| crystal | symmetry | system | theory | remark | formation energy per atom [eV/atom] |
|---|---|---|---|---|---|
| nickel platinum titanium silicide Ni₂Pt₂TiSi₃ | P2 | - | PET-OMat-S (machine-learned potential) | - | -0.50 |
| MgMnAu₂ intermetallic | P4/mmm | - | r2SCAN meta-GGA | - | -0.47 |
| P2 Sb2 Ti1 | Amm2 | - | HSE06 hybrid DFT | - | -0.19 |
| ScAgZnAl intermetallic | F4̄3m | - | rVV10 | doubtful: it includes the strain energy of another functional's geometry | -0.31 |
| Br2 Po2 Th1 | C2/m | - | PET-MAD-S 1.6 (machine-learned potential) | - | -1.44 |
| S2 Sn1 Te2 W1 | Cm | atomically thin sheet, 1 layer | optB88-vdW | doubtful: it includes the strain energy of another functional's geometry | -0.04 |
| strontium ruthenium phosphide SrRuP | P4/nmm | - | SevenNet-0 (machine-learned potential) | - | -0.90 |
| Ti6CN3 | P21/m | - | rVV10 | doubtful: it includes the strain energy of another functional's geometry | -1.27 |
| barium strontium rhodium germanide BaSrRhGe | R3m | - | r²SCAN+SOC | - | -0.57 |
| Zr₆MnInBi intermetallic | P6̄ | - | r2SCAN meta-GGA | - | -0.25 |
| HfTa6Mo2 | C2/m | - | r²SCAN+SOC | doubtful: it includes the strain energy of another functional's geometry | -0.09 |
| BaIn3Bi | I4mm | - | r2SCAN meta-GGA | - | -0.43 |
| Zn10STe9 | Cm | - | MACE-MPA-0 (machine-learned potential) | - | -0.51 |
| Ag2 Ge1 Hg1 S2 Te2 | C2 | - | DFT-LDA | doubtful: it includes the strain energy of another functional's geometry | -0.11 |
| Au₅Ag intermetallic | P6̄2m | - | r²SCAN+SOC | doubtful: it includes the strain energy of another functional's geometry | -0.03 |
| ordered Mg₁.₅Zn₀.₅Au | P4/mmm | - | DFT (PBEsol) | - | -0.43 |
| Ca2AuO2Br | R-3m | - | MACE-MPA-0 (machine-learned potential) | - | -2.17 |
| Cu₈Pt₃ intermetallic | C2/m | - | optPBE-vdW | doubtful: it includes the strain energy of another functional's geometry | -0.11 |
| RuRh₂Pd intermetallic | P4/mmm | - | HSE06 hybrid DFT | doubtful: it includes the strain energy of another functional's geometry | 0.03 |
| ordered Ta₁.₅Nb₀.₅NiSi₂ | Cm | - | BEEF-vdW | - | -0.66 |
| Ca₂Zn₃ intermetallic | P4/mbm | - | SevenNet-0 (machine-learned potential) | doubtful: it relaxed to a cell whose proportions differ from the given one's by over 8% | -0.22 |
| NdSBr | P21/c | - | TM | doubtful: it includes the strain energy of another functional's geometry | -2.26 |
| MgGdAg intermetallic | P6̄2m | - | DFT (PBEsol) | not the ground state | -0.28 |
| cesium thallium potassium sulfide Cs₃TlK₄S₄ | Pm | - | r2SCAN meta-GGA | - | -1.15 |
| V₄W₃Mn intermetallic | P4/mmm | - | PET-OMat-S (machine-learned potential) | - | -0.10 |
| indium aluminum selenide InAlSe₃ | Cmc2₁ | - | r²SCAN+D3(BJ) | - | -0.84 |
| NbRhNi₂ intermetallic | Pmmn | - | r2SCAN meta-GGA | - | -0.38 |
| WMo2SnS8 | Pm | sheet, 1 layer | rev-vdW-DF2 | - | -0.65 |
| Al1 Ge1 P1 Sr2 | P2₁/m | - | PET-OMAD-S (machine-learned potential) | - | -0.73 |
| silver mercury bismuth oxide AgHg₃BiO₆ | R3̄c | - | r2SCAN meta-GGA | - | -0.52 |
| Ni₄AgAuSn₈ intermetallic | C2/m | - | SOGGA11 | doubtful: it includes the strain energy of another functional's geometry | -0.32 |
| MgY₂Ga₂ intermetallic | P4/mbm | - | HSE06 hybrid DFT | doubtful: it includes the strain energy of another functional's geometry | -0.64 |